gas-phase reaction Al(MeCp)I2 → AlHI2 + cyclo[C(CH2)CHCHCHCH]; transition-state theory on r2SCAN-D4//PBE0-D3(BJ) with Lindemann falloff (remark: the same calculation in ωB97M-V missed its lab check on main-group rates; the saddle lies below the separated products; a bond opens before this saddle, over an unknown barrier); upper bound on the rate constant as log10(k/s⁻¹), 300 °C, 100 Pa N₂ -4.7
gas-phase reaction Cu(P(CH3)3)(acac) → Cu(acac) + P(CH3)3, acac: acetylacetonate; a collision-limit estimate on r2SCAN-D4//PBE0-D3(BJ) with Lindemann falloff (remark: not checked against measurements); upper bound on the rate constant as log10(k/s⁻¹), 300 °C, 100 Pa N₂ -0.6
gas-phase reaction Mo(acac)3 → Mo(acac)2(CH3) + CH3C(O)CHCO, acac: acetylacetonate; transition-state theory on r2SCAN-D4//PBE0-D3(BJ) with Lindemann falloff (remark: the same calculation in ωB97M-V missed its lab check on main-group rates; the saddle lies below the separated products; a bond opens before this saddle, over an unknown barrier); upper bound on the rate constant as log10(k/s⁻¹), 300 °C, 100 Pa N₂ -7.9
the gas-phase reaction MeCpH → MeCp + H, MeCpH: 1-methylcyclopentadiene; a collision-limit estimate on CCSD(T)//PBE0-D3(BJ) with Lindemann falloff (remark: not checked against measurements); upper bound on the rate constant as log10(k/s⁻¹), 300 °C, 100 Pa N₂ -14.0